Computed values

[SCAN0] Hg2Cd4S3Se3 (space group P3m1): computed bandgap = 1.73 eV
[r²SCAN+rVV10] NbPt3Se6Te2 (space group P3m1): computed bandgap = 0.00 eV
[HSE06+D3] C2H12Ga2N2 (space group P21/c), at 1.5 GPa: computed bandgap = 5.97 eV
[PBEsol+DMFT] Co5Pd4Ni (space group P3m1): computed bandgap = 0.00 eV